At the PBE0-D3(BJ) on r2SCAN+rVV10 geometries level, the reaction Hf-N + H2 → Hf-H + H-N of one molecule with one Hf-N bond in Hf2Si2O5N2 in non-crystalline form (lowest obtained in a survey of bonds of the same type) (remark: the same calculation in r2SCAN+rVV10 missed its lab check on reaction energies; a learned potential made the glass; the search is unsure in glasses with a metal; the attacked bond doesn't fully break) shows a reaction energy (from the free gas and the empty glass, negative if favourable) of -0.71 eV. According to rev-vdW-DF2, the reaction HCOOH* → CHOH* + O* on Rh(111) precovered with 3.0 CH2CHCH2 per nm² (1.01 nm² cell) (remark: not checked against measurements) has a reaction energy (each species adsorbed separately) of 0.17 eV. At the r2SCAN+rVV10//rev-vdW-DF2 level, the reaction CHCHCHC* → CCHCHC* + H* on Ir(100) (remark: not checked against measurements) shows a reaction energy (each species adsorbed separately) of -0.32 eV. According to r2SCAN+rVV10//rev-vdW-DF2, the reaction CH3CHCH2* → CH3CCH2* + H* on Si/Ti-terminated Ti5Si3(0001) (remark: not checked against measurements; run without spin, with rev-vdW-DF2's change with spin added; the program warned about an electronic state) has a reaction energy (each species adsorbed separately) of -1.29 eV.